Rh (Fm-3m), Ru-O pair (Ru on Rh's site and interstitial O), 108-site supercell; DFT (r2SCAN); Ru-O distance (in the most stable configuration found) 1.91 Å
product complex of the gas-phase abstraction Ru(chd)(CO)3 + O → Ru(cyclo[CH2CHCHCHCHCH])(CO)3 + OH, triplet; chd: 1,3-cyclohexadiene; ωB97X-V; Ru-O distance (additional bond between the two reactants) 2.00 Å; Ru-O Mayer bond order (additional bond between the two reactants) 0.84; total Hirshfeld charge on the first reactant's atoms 0.43 e; net spin population on the first reactant's atoms 1.91
the transition state of the gas-phase ligand exchange Ru(acac)2(CO)2 + SiH2I2 → Ru(acac)I(CO)2 + SiH2IOC(CH3)(CHC(CH3)(O)), singlet path; acac: acetylacetonate; ωB97X-V; Ru-O distance (breaking bond) 2.10 Å; Ru-O Mayer bond order (breaking bond) 0.44; Si-I distance (breaking bond) 2.88 Å; Si-I Mayer bond order (breaking bond) 0.59; Ru-I distance (forming bond) 3.68 Å; Ru-I Mayer bond order (forming bond) 0.15